First-principles data

HSE06 + SOC gives the In₀.₈₇₅Ga₀.₁₂₅P₀.₄₃₇₅Sb₀.₅₆₂₅/InP₁₋ₓSbₓ (x = 0.25) heterojunction (substrate: GaSb(001)) a conduction band offset (InP₀.₇₅Sb₀.₂₅ relative to In₀.₈₇₅Ga₀.₁₂₅P₀.₄₃₇₅Sb₀.₅₆₂₅) of -0.135 eV, a valence band offset (In₀.₈₇₅Ga₀.₁₂₅P₀.₄₃₇₅Sb₀.₅₆₂₅ relative to InP₀.₇₅Sb₀.₂₅) of 0.318 eV, a computed bandgap of In₀.₈₇₅Ga₀.₁₂₅P₀.₄₃₇₅Sb₀.₅₆₂₅ of 0.439 eV and a computed bandgap of InP₀.₇₅Sb₀.₂₅ of 0.622 eV.

r2SCAN+rVV10 predicts that the Ga(010)–V-terminated V₂AlC(0001) (211 MAX type) interface has a reversible work per unit area to separate the interface into two free surfaces of 3.44 J m⁻², a contact angle θ of 0 degrees and an interfacial distance of 2.02 Å.

r2SCAN predicts that a film of crystalline Zr₃TiC₄ on HfO₂, with 7 O/nm² at the interface (remark: a learned potential made the glass) has a vacuum work function of the separated metal slab of 4.888 eV.

r2SCAN+rVV10 predicts that monoclinic HfS₃(001) on top of cubic SrO(100) has a work per unit area to separate the interface into two free surfaces of 0.40 J m⁻², a shortest film–substrate distance of 3.34 Å and an interface dipole barrier of 0.75 eV.

r2SCAN+rVV10 gives cubic ScS(100) on top of L-Mg₂NF(001) (remark: this method failed a lab check: work of separation) a work per unit area to separate the interface into two free surfaces of 0.61 J m⁻².

r2SCAN+rVV10 gives the TiN(001)–HfO₂(111) (baddeleyite structure) interface an interfacial distance of 1.95 Å.

r2SCAN+rVV10 with HSE06 band edges predicts that the cubic GaAs(110)/hexagonal Al₅C₃N(0001) interface has a valence band offset (GaAs relative to Al₅C₃N) of 0.19 eV and a conduction band offset (GaAs relative to Al₅C₃N) of -0.80 eV.

r2SCAN+rVV10 gives the W(110)–HfSiO₄(100) (zircon type) interface (remark: this method failed a lab check: a work of adhesion's change between two substrates) a reversible work per unit area to separate the interface into two free surfaces of 1.52 J m⁻², an adhesion energy Wad (capped at twice the metal's surface energy) of 1.52 J m⁻² and a contact angle θ of 128 degrees.

r2SCAN gives lithium in an interstitial site at the Si(001)/SiO₂ interface, abrupt-interface model (0.42 x 10^14 cm^-2) (remark: an idealized interface; this method failed its lab check) an E_seg (from bulk Si) of -1.24 eV.

r2SCAN+rVV10 gives the Ni(111)–Li₂O(110) (antifluorite type) interface an interfacial distance of 2.13 Å.

r2SCAN+rVV10 gives the Pt(111)–ZnO(101̄0) (wurtzite type) interface an interfacial distance of 2.16 Å.

r2SCAN+rVV10 predicts that orthorhombic FeAl₆(001) on top of tetragonal Nb₅Si₃(110) has a work per unit area to separate the interface into two free surfaces of 3.91 J m⁻², a shortest film–substrate distance of 2.43 Å and a work function difference (FeAl₆ minus Nb₅Si₃) of 0.39 eV.

r2SCAN predicts that a Mo₃P/AlSb(110) Schottky contact has a specific interface energy γi of 1.23 J m⁻².

r2SCAN with HSE06 band edges predicts that a K/BeTe(001) Schottky contact (remark: this method failed a lab check: a barrier's change between two contacts on one III–V crystal; this method failed a lab check: a barrier's change between two nitrides or other such compounds on Si or Ge) has an n-type Schottky barrier height of 2.15 eV and a p-type Schottky barrier height of 0.25 eV.

r2SCAN+rVV10 gives the tetragonal CdGeAs₂(110)/tetragonal AgInSe₂(110) interface (remark: not checked against measurements) a valence band offset (CdGeAs₂ relative to AgInSe₂) of 0.36 eV and a conduction band offset (CdGeAs₂ relative to AgInSe₂) of 0.13 eV.

r2SCAN+rVV10 predicts that Pm-3m TmIn3(110) on Pm-3m Cu3Au(110) has a work per unit area to separate the interface into two free surfaces of 2.50 J m⁻², a shortest film–substrate distance of 2.59 Å and a work function difference (TmIn₃ minus Cu₃Au) of -1.16 eV.

r2SCAN with HSE06 band edges predicts that a Zr₂Ni/6H-SiC(0001) Schottky contact (remark: this method failed its lab check) has an n-type Schottky barrier height of 0.48 eV and a p-type Schottky barrier height of 2.43 eV.

r2SCAN with HSE06 band edges gives an ErAs/GaN(0001) Schottky contact (remark: this method failed its lab check; 4f levels left out) an n-type Schottky barrier height of -0.11 eV and a p-type Schottky barrier height of 3.27 eV.

r2SCAN+rVV10 with HSE06 band edges predicts that monolayer PtSe2 on Os(0001) (remark: this method failed a lab check: a barrier's change between two contacts, against spectra) has an n-type Schottky barrier height of 1.174 eV and a p-type Schottky barrier height of 0.567 eV.

r2SCAN+rVV10 predicts that P21/c HfO2(11-1) on Fm-3m ZrN(100) (remark: this method missed its lab check) has a film material's bulk k-value (static, out-of-plane) of 16.7 and an ion-clamped dielectric constant of the film's bulk crystal perpendicular to the film plane of 4.52.

r2SCAN+rVV10 with HSE06 band edges gives TiAl(101) on Zr-ended CaZrO3(010) (orthorhombic perovskite structure) an n-type Schottky barrier height of 1.58 eV.

r2SCAN gives a CuAl₂/Si(111) Schottky contact a specific interface energy γi of 0.91 J m⁻².

r2SCAN+rVV10 with HSE06 band edges predicts that MoₓW₁₋ₓS₂ (x = 0.25)/MoSeS bilayer (remark: this method failed a lab check: barrier for holes) has a valence band offset (MoSeS relative to Mo₀.₂₅W₀.₇₅S₂) of -0.329 eV.

r2SCAN predicts that ZrSi on Si(001), with segregated Be has a specific interface energy γi of 1.61 J m⁻².

r2SCAN+rVV10 with HSE06 band edges gives rhombohedral AgInO₂(011̄2) with a hexagonal ZrB₂(101̄1) overlayer (remark: this method failed a lab check: a barrier's change between two metals on one substrate) an n-type Schottky barrier height of 0.21 eV and a p-type Schottky barrier height of 1.41 eV.

r2SCAN+rVV10 predicts that Fm-3m SrF2(110) on Fddd Sc2Te3(001) has a work per unit area to separate the interface into two free surfaces of 0.63 J m⁻², a shortest film–substrate distance of 1.95 Å and an interface dipole barrier of -2.57 eV.

r2SCAN+rVV10 predicts that Sn(100) on RuB2(210) (ruthenium diboride structure) has a reversible work per unit area to separate the interface into two free surfaces of 1.79 J m⁻², an adhesion energy Wad (capped at twice the metal's surface energy) of 1.19 J m⁻², a contact angle θ of 0 degrees and an interfacial distance of 1.52 Å.

r2SCAN+rVV10 gives tetragonal YB₄(001) on top of orthorhombic Nb₂B₃(010) a work per unit area to separate the interface into two free surfaces of 4.82 J m⁻², a shortest film–substrate distance of 1.73 Å and a work function difference (YB₄ minus Nb₂B₃) of 0.57 eV.

a dielectric-dependent hybrid + SOC predicts that the β-Ga₂O₃/β-Al₁.₂₅In₀.₅Ga₀.₂₅O₃ heterojunction (substrate: β-Al₀.₅Ga₁.₅O₃(010)) (remark: this method failed a lab check: barrier for holes) has a valence band offset (β-Ga₂O₃ relative to β-Al₁.₂₅In₀.₅Ga₀.₂₅O₃) of 0.137 eV.

HSE06 + SOC predicts that Al0.0625Ga0.9375Sb/In0.4375Ga0.5625P0.3125Sb0.6875 on GaSb(001) has a valence band offset (Al₀.₀₆₂₅Ga₀.₉₃₇₅Sb relative to In₀.₄₃₇₅Ga₀.₅₆₂₅P₀.₃₁₂₅Sb₀.₆₈₇₅) of 0.084 eV and a computed bandgap of Al₀.₀₆₂₅Ga₀.₉₃₇₅Sb of 0.640 eV.

HSE06 + SOC predicts that the AlAs₁₋ₓPₓ (x = 0.1875)/GaAs heterojunction (substrate: GaAs(110)) has a conduction band offset (GaAs relative to AlAs₀.₈₁₂₅P₀.₁₈₇₅) of -0.028 eV, a valence band offset (AlAs₀.₈₁₂₅P₀.₁₈₇₅ relative to GaAs) of -0.654 eV, a computed bandgap of AlAs₀.₈₁₂₅P₀.₁₈₇₅ of 1.986 eV and a computed bandgap of GaAs of 1.304 eV.

r2SCAN+rVV10 predicts that α-Li₂O(111) on top of rhombohedral perovskite PrAlO₃(0001) has a work per unit area to separate the interface into two free surfaces of 0.94 J m⁻², a shortest film–substrate distance of 1.89 Å and an interface dipole barrier of -0.58 eV.